DFT results

Task: estimate the HSE06 hybrid DFT result for a (001) slab of TiO2(B) (O-terminated, with O and Ti2O beneath, from the bulk band edges).
Answer: E_vac − E_CBM 3.82 eV
In the lab, TiO2 (rutile, P42/mnm) shows an electron affinity of 4 eV (single crystal, vacuum-reduced n-type, derived using Au work function 4.9 eV, Au Schottky barrier height).

Task: estimate the HSE06 hybrid DFT result for the (010) surface of Ag5VS4F2 (Amm2) (ending in Ag2F over S, from the bulk band edges).
Answer: E_vac − E_CBM 5.12 eV

Q: What does HSE06 hybrid DFT give for a (100) slab of orthorhombic perovskite SnSrO3 (Pnma, No. 62) (O-terminated, with SrSnO beneath, from the bulk band edges)?
A: The E_vac − E_CBM is 4.05 eV.

Task: estimate the r2SCAN+rVV10 result for a (100) slab of rubidium calcium bromide (RbCaBr3) (Pnma, No. 62) (terminated by 2 Br, with Rb beneath, from the bulk band edges).
Answer: E_vac − E_CBM 2.27 eV

Task: estimate the HSE06 hybrid DFT result for the (105) surface of Ag3InAl2Se6 (I-4) (ending in Ag over Se and Ag, from the bulk band edges).
Answer: E_vac − E_CBM 4.34 eV

Task: estimate the r2SCAN+rVV10 result for a (010) slab of MnSb2Te4 (C2/m, No. 12) (MnSb2Te4-terminated, with MnSb2Te4 beneath, from the bulk band edges).
Answer: E_vac − E_CBM 4.20 eV

Task: estimate the r2SCAN+rVV10 result for a (01-1) slab of C7H8CuIN2O (P-1, No. 2) (terminated by H (out of OH2), with OH (out of OH2) and CH beneath, from the bulk band edges).
Answer: E_vac − E_CBM 2.96 eV

Q: What does HSE06 hybrid DFT give for the (001) surface of Sn(SeO3)2 (P21/c) (ending in SeO over O and O, from the bulk band edges)?
A: The E_vac − E_CBM is 3.10 eV.